Task: estimate the HSE06 result for a (110) slab of changchengite (BiIrS) (terminated by S over Ir, from the bulk band edges).
Answer: valence band maximum below the vacuum level 5.22 eV

Q: What does r2SCAN give for a (111) slab of BiAuOTe (No. 129) (terminated by half a plane of Au over Bi, from the bulk band edges)?
A: The valence band maximum below the vacuum level is 4.72 eV.

Q: What does r²SCAN+rVV10 give for a (001) slab of MgIn2SnAs4 (No. 121) (terminated by half a plane of In over 2 As, from the bulk band edges)?
A: The valence band maximum below the vacuum level is 4.97 eV.

Task: estimate the HSE06 result for a (010) slab of Ag2SbBS4 (No. 31) (terminated by 2 Ag over 2 S, from the bulk band edges).
Answer: valence band maximum below the vacuum level 5.94 eV

Q: What does r²SCAN+rVV10 give for the (001) surface of BeCdSn2As4 (I-42m) (ending in half a plane of BeCd over 2 As, from the bulk band edges)?
A: The valence band maximum below the vacuum level is 5.30 eV.

Task: estimate the HSE06 result for a (100) slab of Na2UO2(BO3) (No. 63) (terminated by NaO over UO3B, from the bulk band edges).
Answer: valence band maximum below the vacuum level 5.14 eV

Q: What does r2SCAN give for a (001) slab of monoclinic aluminium niobate (No. 12) (terminated by O over AlO, from the bulk band edges)?
A: The valence band maximum below the vacuum level is 7.22 eV.

Q: What does r²SCAN+U give for a (112) slab of LiCaUF8 (No. 82) (terminated by F over F and F, from the bulk band edges)?
A: The valence band maximum below the vacuum level is 7.86 eV.

Q: What does r2SCAN give for a (001) slab of Mg2SnO4 (magnesium orthostannate) (No. 91) (terminated by half a plane of Mg over MgSnO4, from the bulk band edges)?
A: The valence band maximum below the vacuum level is 6.58 eV.

Q: What does HSE06 give for a (116) slab of In2GaAs3 (No. 119) (terminated by In2GaAs3 over In2GaAs3, from the bulk band edges)?
A: The valence band maximum below the vacuum level is 5.17 eV.

Q: What does r2SCAN give for the (110) surface of Li5NbO5 (C2/m) (ending in half a plane of O over 2 Li, from the bulk band edges)?
A: The valence band maximum below the vacuum level is 5.87 eV.

Task: estimate the HSE06 result for a (111) slab of B1 cesium hydride (terminated by half a plane of Cs over H, from the bulk band edges).
Answer: valence band maximum below the vacuum level 2.35 eV